| compound | symmetry | system | theory | electron band mass [mₑ] |
|---|---|---|---|---|
| Ba2O3Zn | Immm, #71 | uniaxially strained by +2% along [100], zero transverse strain | PBEsol | 0.59 |
| Pb6STe5 | C2/m, #12 | (010) plane strained biaxially by -2% | r²SCAN | 0.15 |